Computed values

We ran DFT (r2SCAN) on tetragonal Hf$_3$Ir$_5$B$_2$ (P4/mbm, no. 127) and found that its electron occupation of the 5d subshell per hafnium atom is 2.9, its occupied Hf 5d band centre relative to E$_F$ is -3.82 eV, its electron occupation of the 5d subshell per iridium atom is 7.9, its occupied Ir 5d band centre relative to E$_F$ is -3.99 eV, its electron occupation of the 2p subshell per boron atom is 2.6 and its occupied B 2p band centre relative to E$_F$ is -5.50 eV. When monoclinic KTlTiO$_3$ (C2/c, no. 15) is calculated with DFT (r2SCAN), the effective mass of electrons is 0.87 m0.